At the GGA-PBEsol level, the band of the Si-O stretch of OH bonded to Si (mixed with the bend of OH bonded to Si; motion of the slab's own bonds; the lower in wavenumber of 2 such; 2 modes per cell) at the reacting site before the step O-SiMe3* + SiH2(NEt2)2 → O-SiH2(NEt2)* + SiMe3(NEt2) (earlier: SiMe3(NMe2) binds at O-H and loses NMe2 as HNMe2) on α-cristobalite SiO2(101) surface with 4.9 single silanol groups per nm² (1.6 nm² cell) (remark: not checked against measurements; rough, from few k-points) shows an IIR per cell (in-plane, x + y) of 300 km/mol.